Simulation summary

Q: What does hybrid DFT (HSE06) give for a same-plane nearest-neighbor tellurium vacancy pair in an isolated 2H-WTe2 monolayer (remark: such values missed their lab check)?
A: The double acceptor level (-1/-2) above Ev is 1.33 eV, the double acceptor level (-1/-2) below Ec is 0.19 eV and the (-1/-2) charge transition level relative to the vacuum level is -3.66 eV.